Crystal, Symmetry, Theory, Remark, Highest-frequency Γ mode without LO–TO splitting [1/cm]
RhAu8, I4/mmm, GGA-PBEsol, without LO-TO splitting, 160
Ta2Nb, P-3m1, GGA-PBEsol, without LO-TO splitting, 171
RhSn2, Fm-3m, GGA-PBEsol, without LO-TO splitting, 163
RuRh2Co, P4/mmm, r²SCAN, doubtful; without LO-TO splitting, 248
La2PdAgGe2, P-6m2, GGA-PBEsol, without LO-TO splitting, 211
ScRhPtSn, I-4m2, GGA-PBEsol, without LO-TO splitting, 271
Ru2Co3Ni2, Cm, r²SCAN, doubtful; without LO-TO splitting, 256
TiVO4, C2/m, GGA-PBEsol, without LO-TO splitting, 820
MgPt5Al2, I4/mmm, EAM (force field), doubtful: it relaxed to a cell whose proportions differ from the given one's by over 8%; without LO-TO splitting, 381
Pd7InGe2, I4/mmm, GGA-PBEsol, without LO-TO splitting, 246
Pd5Au, Cmmm, PET-OMat-S (machine-learned potential), without LO-TO splitting, 196
MgLa3Pt2AuIn2, Amm2, PET-OMAD-S (machine-learned potential), without LO-TO splitting, 236